crystal & symmetry & system & functional & defect formation energy [eV] \\
\hline
Hf$_{4}$AuS$_{8}$ & I-4m2 & neutral gold interstitial, 26-atom host supercell, chemical potentials taken from the elemental phases & PBEsol & 0.95 \\